DFT results

the reaction CoH* → Co* + H* on Co(0001) by optB88-vdW//rev-vdW-DF2 (remark: the same calculation in rev-vdW-DF2 missed its lab check; the saddle is mainly another motion than the bond's breaking) → activation energy from the adsorbed reactant 0.04 eV
Ru (space group P63/mmc), solute Sn on the (0001) surface, unreconstructed, with the B step (close-packed, with a triangular microfacet), on the vicinal (01-19) surface with terraces 10.5 Å wide on average, between A and B steps in turn, one Sn per 8.1 Å of step, with Sn in place of a step-edge Ru atom by PBEsol (remark: converged only to about 0.04 eV) → work-function shift Δφ with respect to the clean surface -0.01 eV
low quartz (silicon(IV) oxide), B_{Si}–H_{i} complex, charge 0, atom: O with 1 H at 0.97 Å and 1 Si at 1.63 Å, 1.0 Å from the defect by r2SCAN ΔSCF (remark: such values missed their lab check) → binding-energy shift of the O 1s photoemission peak from its position in the defect-free material 0.27 eV, initial-state component of the oxygen 1s XPS chemical shift, referenced to the defect-free host 0.04 eV, final-state contribution to the O 1s core-level shift relative to the perfect crystal 0.23 eV
alpha-aluminum(III) oxide (space group No. 167), Zn_{i}, with the pure elements as reservoirs by r2SCAN with HSE06 band edges (remark: a lower state may be missing; not checked against measurements) → ΔHf (EF = E_VBM + Eg/2) 5.27 eV, favored charge state for the Fermi level at the gap center 2 e